orthorhombic AlScSi (Cmcm, #63) was studied in r2SCAN, where its Sc 3d projected DOS at the Fermi level (states/eV per Sc atom) equals 0.49, its Al 3p projected DOS at the Fermi level (states/eV per Al atom) equals 0.092 and its Si 3p projected DOS at the Fermi level (states/eV per Si atom) equals 0.20.
monoclinic CuIn$_{3}$Zr$_{2}$ (Cm, #8) was studied in r2SCAN, where its Im ε$_{inter}$ at ħω = 3 eV equals 18 and its Im ε$_{inter}$ at ħω = 5 eV equals 14.
Within HSE06, double perovskite La$_{2}$NaO$_{6}$Ru is found to have a theoretical min. direct gap of 2.82 eV.
Rb2AmTa2O7 (I4/mmm) was studied in r2SCAN, where its plasma frequency ω$_{p}$ equals 0.72 eV, its rms Fermi velocity ⟨v_F²⟩^(1/2) equals 1.10 ×10⁵ m/s, its ρ$_{0λ}$ product equals 148 ×10⁻¹⁶ Ω m², its lowest free-carrier plasma energy equals 0.01 eV, its maximum plasma energy ħω_p equals 0.89 eV and its product of resistivity and electron mean free path along the most favourable axis equals 98.5 ×10⁻¹⁶ Ω m².
Within r2SCAN+rVV10, monoclinic AsLa$_{6}$S$_{2}$Se$_{3}$ (C2/m, #12) is found to have a CIE L* of 45, a CIELAB a* of 5, a colour coordinate b* of -11 and a CIE 1976 a,b chroma of 12.
Within r2SCAN, monoclinic Na$_{2}$O$_{4}$RhTl (P2/m, #10) is found to have a distance between the nearest rhodium and oxygen atoms of 2.08 Å, a distance between the nearest thallium and oxygen atoms of 2.28 Å and a distance between the nearest sodium and oxygen atoms of 2.33 Å.
Within r2SCAN+rVV10, monoclinic CaI$_{6}$Pu$_{2}$ (C2/m, #12) is found to have a Ca 3d projected DOS at the Fermi level (states/eV per Ca atom) of 0.078, a Pu 6d projected DOS at the Fermi level (states/eV per Pu atom) of 0.29, a Pu 5f projected DOS at the Fermi level (states/eV per Pu atom) of 0.53 and an I 5p projected DOS at the Fermi level (states/eV per I atom) of 0.021.
cubic AlCoRuTi (F-43m, #216) was studied in r2SCAN, where its mean Bader atomic volume of titanium equals 8.8 Å3, its mean Bader atomic volume of cobalt equals 15.5 Å3, its mean Bader atomic volume of ruthenium equals 21.7 Å3 and its mean Bader atomic volume of aluminum equals 5.8 Å3.
B10 Mn1 Y2 (No. 55) was studied in r2SCAN, where its net magnetization equals 0.00 μB per atom.
Within r2SCAN shifted to the HSE06 gap, monoclinic Cu$_{2}$O$_{4}$S (C2/c, #15) is found to have a refractive index in the long-wavelength limit of 1.79, an ion-clamped dielectric constant of 3.22, a 589 nm refractive index of 1.83, a long-wavelength birefringence of 0.054, a birefringence at 589 nm of 0.069 and an Abbe value of 28.
monoclinic Br$_{6}$CsMoTl$_{2}$ (P2$_{1}$/c, #14) was studied in r2SCAN+U+rVV10, where its mean Bader atomic volume of cesium equals 39.4 Å3, its mean Bader atomic volume of thallium equals 32.8 Å3, its mean Bader atomic volume of molybdenum equals 15.4 Å3 and its mean Bader atomic volume of bromine equals 37.1 Å3.
rhombohedral NS$_{2}$Y$_{4}$ (R-3m, #166) was studied in r2SCAN, where its ρλ figure of merit along the worst transport axis equals 71.9 ×10⁻¹⁶ Ω m².
TaCoRhCu (Pmmm) was studied in r2SCAN, where its N(E$_{F}$) including spin-orbit coupling equals 0.16 per eV per atom and its E$_{coh}$ (SOC) equals 5.55 eV atom⁻¹.
Within r2SCAN+rVV10, Tl3CuTe2Se6 (C2/m) is found to have a per-atom electron population of the occupied Tl(6s) states of 1.8, a centre of gravity of the occupied Tl 6s states with respect to the Fermi energy of -5.29 eV, a per-atom electron population of the occupied Tl(6p) states of 1.1, a per-atom electron population of the occupied Cu(3d) states of 9.7, a centre of gravity of the occupied Cu 3d states with respect to the Fermi energy of -1.78 eV and a per-atom electron population of the occupied Te(5s) states of 2.0.
Within r2SCAN+U, Ba2 Fe1 Gd1 O6 (No. 225) is found to have a per-atom electron population of the occupied Ba(5p) states of 5.9, an occupied Ba 5p band center relative to the valence band maximum of -10.57 eV, a per-atom electron population of the occupied Gd(5d) states of 1.4, an occupied Gd 5d band center relative to the valence band maximum of -2.63 eV, a per-atom electron population of the occupied Gd(4f) states of 7.1 and an occupied Gd 4f band center relative to the valence band maximum of -2.27 eV.
Within r2SCAN, hexagonal Y$_{3}$Zr$_{4}$ (P6$_{3}$/m, #176) is found to have a density of states at the Fermi energy of 1.22 per eV per atom.
Within r2SCAN, Li8BaAg4 (I4/mmm) is found to have a per-atom electron population of the occupied Ba(5p) states of 6.0, a centre of gravity of the occupied Ba 5p states with respect to the Fermi energy of -14.44 eV, a per-atom electron population of the occupied Ag(4d) states of 9.9 and a centre of gravity of the occupied Ag 4d states with respect to the Fermi energy of -4.91 eV.
Within r2SCAN, Co3Rh2 (C2/m) is found to have an Im ε$_{inter}$ at ħω = 0.5 eV of 91, an Im ε$_{inter}$ at ħω = 0.75 eV of 57, an Im ε$_{inter}$ at ħω = 1 eV of 44, an Im ε$_{inter}$ at ħω = 1.25 eV of 40, an Im ε$_{inter}$ at ħω = 1.5 eV of 35 and an Im ε$_{inter}$ at ħω = 2 eV of 31.
BaLaCdNbO6 (P1) was studied in r2SCAN, where its electron DOS effective mass equals 3.5 m_e, its effective density of states in the conduction band at 300 K equals 1.6e+20 cm⁻³, its gap to the next-higher conduction band equals 0.22 eV, its m$_{h}$ equals 1.2 m_e, its hole DOS mass m$_{dh}$ equals 2.2 m_e and its effective density of states in the valence band at 300 K equals 7.9e+19 cm⁻³.
Within r2SCAN, cubic In$_{4}$Ni$_{4}$Sr$_{3}$ (I-43m, #217) is found to have an absolute value of the nuclear quadrupole coupling constant of nickel of 1.63 MHz, a position of the highest-frequency peak in the nickel NQR spectrum of 0.813 MHz, a principal EFG component V$_{zz}$ at the In site of -16.8 ×10²¹ V/m², an indium electric field gradient (EFG) asymmetry parameter of 0.00, an absolute value of the nuclear quadrupole coupling constant of indium of 314 MHz and a position of the highest-frequency peak in the indium NQR spectrum of 52.3 MHz.
Within HSE06, rhombohedral BiInS$_{2}$ (R-3m, #166) is found to have a theoretical band gap of 0.00 eV.
Within r2SCAN, monoclinic RhSrZn$_{3}$ (C2/m, #12) is found to have a density of states at the Fermi energy of 0.42 per eV per atom.
Within r2SCAN, orthorhombic Ga$_{3}$Ge$_{2}$RhSc$_{2}$Y (Amm2, #38) is found to have an Im ε$_{inter}$ at ħω = 3 eV of 18 and an Im ε$_{inter}$ at ħω = 5 eV of 9.6.
Within r2SCAN, Y5AgZn2 (I4/mcm) is found to have a formation energy per atom of -0.24 eV atom⁻¹.
Within r2SCAN, Cu4AgZn8 (I4/mmm) is found to have a formation energy per atom of -0.07 eV atom⁻¹.
Within HSE06, I6 K1 Rb2 Sc1 (No. 225) is found to have a theoretical min. direct gap of 3.52 eV, a theoretical SOC-corrected band gap of 3.31 eV and a theoretical minimum direct band gap with spin-orbit coupling of 3.31 eV.
monoclinic C$_{5}$H$_{5}$N$_{6}$NaO (P2$_{1}$/c, #14) was studied in r2SCAN+rVV10, where its m*$_{h}$,b equals 2.3 m_e and its hole eff. mass (2° from c) equals 5.6 m_e.
Within r2SCAN, tetragonal AgPd$_{3}$Sb$_{4}$Sr$_{2}$ (P-4m2, #115) is found to have a CIE L* of 70, a CIELAB a* of 17, a colour coordinate b* of 19 and a CIE 1976 a,b chroma of 26.
Within r2SCAN+rVV10, the Mössbauer hyperfine parameters of 121Sb in triclinic Cl$_{8}$CsH$_{2}$Sb (P-1, #2) is found to have a Sb Mössbauer isomer shift with respect to InSb of 4.72 mm/s, a Sb quadrupole interaction eQV_zz of 1.32 mm/s, a principal EFG component V$_{zz}$ at the Sb site of 3.01 ×10²¹ V/m² and an antimony electric field gradient (EFG) asymmetry parameter of 0.97.
Within r2SCAN+rVV10, triclinic FSe$_{4}$Tc$_{3}$ (P-1, #2) is found to have an average Bader charge of Tc of 0.75 e, an average Bader charge of Se of -0.40 e and an average Bader charge of F of -0.67 e.
orthorhombic Am$_{2}$Pd$_{2}$Zn (Immm, #71) was studied in r2SCAN, where its per-atom electron population of the occupied Zn(3d) states equals 10 and its centre of gravity of the occupied Zn 3d states with respect to the Fermi energy equals -7.36 eV.
Within r2SCAN+rVV10, triclinic C$_{16}$H$_{20}$N$_{2}$O$_{8}$ (P-1, #2) is found to have an electron DOS effective mass of 5.1 m_e, an effective density of states in the conduction band at 300 K of 2.9e+20 cm⁻³, a gap to the next-higher conduction band of 1.02 eV, a m$_{h}$ of 4.1 m_e, a hole DOS mass m$_{dh}$ of 11 m_e and an effective density of states in the valence band at 300 K of 9.2e+20 cm⁻³.